Calculated properties

hybrid DFT (HSE06) predicts that NiAlCl6 (C2/m) has a theoretical band gap of 0.98 eV. DFT (r2SCAN) gives Sb2O2Te (I4/mmm) a theoretical band gap of 0.00 eV. WC predicts that PdCo₃ (P-6m2, no. 187) (NM calculation) has a theoretical band gap of 0.00 eV. Experiment gives unstrained BaTiO3 (P4mm) a band gap of 3.1 eV (bulk). hybrid DFT (HSE06) gives tetragonal barium metatitanate ([110] axis strained uniaxially by +2.4%) a theoretical band gap of 3.08 eV. HSEsol gives Ba2FeNbO6 (Fm-3m) a theoretical band gap of 2.60 eV. DFT (PBEsol) gives AgNi8In3 (R3m) (+1.5% biaxial strain in the (10-10) plane, other dimensions held) a theoretical band gap of 0.00 eV. DFT (PBEsol) predicts that AlIrNbLi (P4/nmm, no. 129) has a theoretical band gap of 0.00 eV. HSE06+D3(BJ) gives C₁₀H₁₆N₂O₃Se₄ (C2/c, no. 15) (with the lattice vectors of C₁₀H₁₆N₂O₃S₄) a theoretical band gap of 3.34 eV. vdW-DF2 gives WSn2PtS8 (P2/m) a theoretical band gap of 0.00 eV. hybrid DFT (HSE06) gives CsS₃ (P-1, no. 2) a theoretical band gap of 2.57 eV. DFT (r2SCAN) gives VPbS₃ (Cmc2₁, no. 36) (FM spin arrangement) a theoretical band gap of 0.41 eV. PBE0 gives CoRb₂CsO₄ (I-4m2, no. 119) a theoretical band gap of 1.85 eV. PBE0 gives ordered Si₀.₅Sn₀.₅ (P-3m1, no. 164) ([11-20] axis strained uniaxially by -2%) (remark: doubtful) a theoretical band gap of 1.33 eV. DFT (r2SCAN) gives Zn₂AlSbO₆ (R3, no. 146) a theoretical band gap of 2.86 eV. HISS gives WVO₄ (Pmn2₁, no. 31) (remark: doubtful: it relaxed to a cell whose proportions differ from the given one's by over 8%) a theoretical band gap of 2.79 eV. MS-PBEl gives ordered FeIn₀.₅Ga₁.₅Se₄ (C2, no. 5) (ferromagnetic (001) planes stacked antiferromagnetically) a theoretical band gap of 0.56 eV. mBEEF gives BiAu₃Na₂RbP (R3m, no. 160) a theoretical band gap of 0.55 eV. GW (G0W0@PBE) predicts that Mg₂SiTe₄ (I-42m, no. 121) has a theoretical band gap of 2.71 eV. evGW0@r²SCAN predicts that SnAg₂CaSe₄ (I-42m, no. 121) has a theoretical band gap of 1.64 eV. hybrid DFT (HSE06) gives ordered LaRuSn₀.₅Si₀.₅ (P4mm, no. 99) a theoretical band gap of 0.00 eV. Measurements on Hf0.5Ti0.5O2 (orthorhombic, Pbcn) find an optical gap of 3.42 eV (film, annealed, indirect allowed transition, XPS Hf:Ti 0.38:0.62, optical absorption). evGW@r²SCAN gives ordered Hf₀.₅Ti₀.₅O₂ (I-4m2, no. 119) a theoretical band gap of 5.02 eV. HSEsol predicts that ZrSPo (Pnma) (+2% uniaxial strain along [100]) has a theoretical band gap of 0.00 eV. hybrid DFT (HSE06) gives MnS₆F₂ (C2/m, no. 12) a theoretical band gap of 2.42 eV. hybrid DFT (HSE06) predicts that ordered Ta₀.₅Nb₀.₅ZrSe₃Te (P3m1, no. 156) (with the lattice vectors of TaNbPt₂Se₆Te₂) has a theoretical band gap of 0.00 eV. DFT (r2SCAN) predicts that Ni9ZnSb2 (I4/mmm) (I4/mmm order with 67% unlike pairs) has a theoretical band gap of 0.00 eV. DD-r²SCANH predicts that beta-Ge3N4 (P63/m) (+1.2% shear strain between [1-100] and [11-20]) has a theoretical band gap of 4.38 eV. hybrid DFT (HSE06) predicts that Ge₂BiSbSe₆ (Cm, no. 8) (with the lattice vectors of Ge₂BiSbTe₆) has a theoretical band gap of 1.56 eV. hybrid DFT (HSE06) predicts that La2LuAlO6 (I4/m) has a theoretical band gap of 4.75 eV. hybrid DFT (HSE06) predicts that CsScTe₂O₈ (P-3m1, no. 164) (with the lattice vectors of ScCsSe₂O₈) has a theoretical band gap of 4.86 eV. hybrid DFT (HSE06) predicts that Al₅W₂Ti (P4/mmm, no. 123) ([110] axis strained uniaxially by +0.5%) has a theoretical band gap of 0.00 eV. Experimentally, unstrained V3B2 (P4/mbm) has a band gap of 0 eV (metallic, no gap). hybrid DFT (HSE06) gives V₃B₂ (P4/mbm, no. 127) (+0.8% (001) biaxial strain) a theoretical band gap of 0.00 eV. hybrid DFT (HSE06) gives NiMnS₂ (R-3m, no. 166) a theoretical band gap of 0.00 eV.